Simulation summary

tetragonal Al1 As1 O8 Sb1 Y1 (space group I4̄m2, tetragonal) was studied in r²SCAN+D3(BJ)-ATM+SOC, where its mean electron mass equals 0.40 m_e.
C40 CrSi2 (space group P6222) (at 15 GPa) was studied in GW (G0W0 from r²SCAN), where its calculated band gap equals 0.58 eV. In experiments on CrSi2 (C40 hexagonal, P6222) at ambient pressure, the band gap is 0.35 eV (indirect).
Within PET-OMat-S (machine-learned potential), tetragonal Ni1 Ru2 (space group I4/mmm, tetragonal) is found to have a shear modulus (Hill average) of 124.4 GPa, a Young's modulus (Hill average) of 319.2 GPa, an elastic constant C11 of 454.1 GPa, an elastic constant C12 of 89.59 GPa, an elastic constant C13 of 203.1 GPa and an elastic constant C33 of 312.0 GPa.
ScIn2N3 (space group P-3m1) was studied in GW (G0W0 from HSE06), where its calculated band gap equals 2.26 eV.
Within r2SCAN meta-GGA, orthorhombic La1 Na1 S1 Se2 Sr1 (space group Cmcm, orthorhombic) is found to have a calculated band gap of 2.18 eV.
trigonal Hg2 Pb3 S6 Zn1 (space group P3m1, trigonal) was studied in r²SCAN+SOC, where its volume equals 28.8 Å³/atom.
Within MACE-MPA-0 (machine-learned potential), monoclinic Lu1 O8 Ta2 Y1 (space group C2, monoclinic) is found to have a transverse speed of sound in a polycrystal of 2.898 km/s and an elastic Debye temperature of 417.4 K.
Within r2SCAN meta-GGA, rhombohedral C1 Mg1 N2 (space group R3̄m, rhombohedral) (-1% isotropic strain within the (0001) plane) is found to have a strain normal to the (0001) plane of 0.294 %.
Within HSE06 hybrid DFT, rhombohedral Au1 Ba1 H3 (space group R3m, rhombohedral) is found to have a calculated band gap of 1.88 eV.
Within r²SCAN+D3(BJ), rhombohedral H3 Li1 Mg1 (space group R3c, rhombohedral) is found to have a volume of 9.1 Å³/atom.
tetragonal Pt2 Rh1 Sn1 (space group P4/mmm, tetragonal) was studied in r²SCAN+rVV10, where its volume equals 15.7 Å³/atom.
Within HSE06 hybrid DFT, tetragonal Ca1 Mg2 Pt3 (space group P4/mmm, tetragonal) is found to have a lowest optical phonon at the zone centre (negative if imaginary) of 61.62 cm⁻¹.